DFT results

According to PET-OMat-S+D3(BJ) (machine-learned potential), Bi4Sb2Se4S2Te3 (P-1) has a bulk modulus K of 35 GPa.
At the rVV10 level, a neutral tin-on-tellurium antisite defect (site 2 of 2) in Sn4S3Se3Te2 (Pm) (24-atom simulation cell, with respect to the elemental phases) (remark: doubtful: a reported test of magnetic order or of stability may not show what is said of it) shows an E_form of -0.75 eV.
At the GGA-PBEsol level, a substitutional silicon impurity at the boron site in Ba2SrB2O6 (R-3m) (sublattice concentration 1/8) shows a total magnetization of the cell of 1 μB and a largest on-site spin moment of 0.072 μB.
At the HSE level, RbGeVCl6 (P312) shows a computed E_gap (HOMO-LUMO) of 2.125 eV and a largest on-site spin moment of 1.844 μB.
At the r²SCAN+D3(BJ) level, InGa2BAs4 (R3m) shows a DOS near EF (about ±0.2 eV) of 0.030 states/eV per atom.
At the r²SCAN level, a neutral interstitial carbon atom in CaAuAl4Ge2 (R-3m) (32-atom simulation cell) shows a DOS near EF (about ±0.4 eV) of 0.224 states/eV per atom.
According to vdW-DF3-opt1, the (110) ScRuIn surface (I4mm) (7.1 Å thick layer) has a vacuum work function of 4.32 eV.
At the r²SCAN level, a neutral interstitial oxygen atom in Cd2GeSe4 (I-4) (35-atom simulation cell, with respect to the elemental phases) shows an E_form of -0.48 eV.
At the r²SCAN level, Li6AgPdGa4Al6 (P-62m) shows an E_f of -0.32 eV/atom.
At the optB88-vdW level, the (010) IrIn2BiO8 surface (Cmmm) (3.5 Å thick layer) (remark: not the ground state) shows a largest on-site spin moment of 0.816 μB.
At the HISS level, a neutral missing sulfur atom in a sheet of InGa3Se3S (48-atom simulation cell) shows a computed largest energy gap near the Fermi level of 1.612 eV and a computed E_gap (HOMO-LUMO) of 1.612 eV.
According to r²SCAN+rVV10, MgCu4In (F-43m) has a DOS near EF (about ±0.4 eV) of 0.381 states/eV per atom.
According to DD-PBE0, InAl3Te4 (P6_3mc) has a computed largest energy gap near the Fermi level of 1.472 eV and a computed E_gap (HOMO-LUMO) of 1.472 eV.
According to r²SCAN+rVV10, the (100) surface of MgZn3O4 (Cmcm) (7.8 Å film) has a vacuum work function of 6.00 eV.
According to v2-sregTM, ZrCr6P4 (P-6m2) has a DOS near EF (about ±0.4 eV) of 1.032 states/eV per atom.
At the GGA-PBEsol level, ZrCuGe (P4/nmm) shows an atomic volume of 15.9 Å³/atom.
According to r²SCAN, a substitutional bromine impurity at the selenium site (8-fold site) in CmSe2 (P4/nmm) (sublattice concentration 1/16) (remark: doubtful) has a total magnetization of the cell of 55.48 μB.
At the r²SCAN level, a substitutional oxygen impurity at the nitrogen site (next to 1 Al, 1 In and 4 Sc) in Sc5In2AlN8 (C222) (sublattice concentration 1/16) shows a ΔE_sub of -2.32 eV.
According to PET-OMAD-S (machine-learned potential), a neutral missing hafnium atom in HfSnS2 (R-3m) (36-atom simulation cell, with respect to the elemental phases) has an E_form of 3.79 eV.
According to HSE03, a substitutional aluminum impurity at the zinc site in Sc2Rh4ZnSn (R-3m) (sublattice concentration 1/4) has a DOS near EF (about ±0.4 eV) of 0.328 states/eV per atom.
According to GGA-PBEsol, MgYNi2Si2 (P-3m1) has a DOS near EF (about ±0.2 eV) of 0.521 states/eV per atom.
At the HSE level, RuCu4Al2 (I4mm) shows a computed band gap of 0.00 eV.
At the PET-OMat-S (machine-learned potential) level, the (110) MoCo2Al surface (P4/mmm) (5.7 Å thick layer) shows a surface formation energy of 2.55 J m⁻².
According to r²SCAN+D3(BJ)-ATM, a neutral missing sulfur atom (site 2 of 3) in Ba2VS4 (P2_1/m) (28-atom simulation cell) has a DOS near EF (about ±0.4 eV) of 0.290 states/eV per atom, a spin polarisation of the electronic states near the Fermi level of 99.59 %, a total magnetization of the cell of 6 μB and a largest on-site spin moment of 1.583 μB.